First-principles data

When a vacant O site near the interface of orthorhombic-phase Hf0.5Zr0.5O2(100) on amorphous SiO2 (0.6 Å from interface 1 in a-SiO2, coordinated by 1 Hf and 1 Si) is calculated with r2SCAN meta-GGA (remark: one site in one model; includes a wider rearrangement of the stack; not converged with the cell's size; the same calculation in HSE06 missed its lab check), the E(+2/0) − Ev, orthorhombic Hf0.5Zr0.5O2 is 3.35 eV.